DFT results

According to HSE06, platinum on the magnesium site (Pt_Mg) in MgO [Fm-3m, No. 225] (charge state +2) has a radial distance R of the 6 nearest O atoms from Pt of 2.03 Å and a Pt–O bond-stretching stiffness for each of the 6 O atoms closest to Pt of 12.9 eV/Å².